| Crystal | Space group | Theory | Formation energy per atom [eV atom⁻¹] |
|---|---|---|---|
| Sb4O5F2 | #14 | r²SCAN+rVV10 | -1.67 |
| V5Fe3 | P4/mmm | r2SCAN | -0.08 |
| C22H14N8O14 | #2 | r²SCAN+rVV10 | -0.14 |
| LiAgCu2O2 | Ibam | r2SCAN | -0.84 |
| PbS2 | #58 | r²SCAN+rVV10 | -0.34 |
| C5H7NO5S | P21/c | r²SCAN+rVV10 | -0.49 |
| La3Mg7Sn4 | #12 | r2SCAN | -0.52 |
| Ti3GaC | #65 | r2SCAN | -0.68 |
| La3Ga3Ge | #44 | r2SCAN | -0.80 |
| Nb2Fe | #140 | r2SCAN | 0.06 |
| Ti5Fe4Ag | #123 | r2SCAN | -0.16 |
| Hf3Co2Rh | #65 | r2SCAN | -0.57 |
| Ti8CuSb2 | C2/m | r2SCAN | -0.29 |
| C11H7Cl3N2O | #2 | r²SCAN+rVV10 | -0.09 |
| Ca3EuCl4F4 | P4mm | r2SCAN | -3.51 |
| CaSi23 | #223 | r2SCAN | 0.06 |